- AlWTi2(110) slab (Fm-3m, No. 225), 6.7 Å film: AM05 (remark: doubtful: it includes the strain energy of another functional's geometry) surface energy 2.50 J/m²